Compound & Method & Distance to the nearest Re atom at the step's foot [Å] & AIM atomic charge at the step's foot [e] & Magnitude of the Hirshfeld-partitioned spin moment at the step foot [μ_B] \\
\hline
single adatom of Cu at a step of type A (square microfacet) on Re(0001) & r2SCAN+rVV10 & 2.54 & -0.07 & 0.00 \\